Calculated properties

thermal ALD of molybdenum films on Mo(110) from MoOCl3, with O2 as the second reactant (doses: 10 Pa for 2 s then 100 Pa for 10 s, with 5 s purges) was studied in a mean-field microkinetic model on rev-vdW-DF2 (worse than guessing on published processes) (remark: this model missed its lab check; saturation is unsure, as dense layers rebuild the surface; no growth of Mo, with solid MoO2 favoured; that may be false, as this functional puts deposition too far uphill), where its net Mo deposition per ALD cycle at 100 °C equals 0.00 atoms/nm², its net Mo deposition per ALD cycle at 200 °C equals 0.00 atoms/nm², its net Mo deposition per ALD cycle at 300 °C equals 0.00 atoms/nm² and its net Mo deposition per ALD cycle at 400 °C equals 0.00 atoms/nm².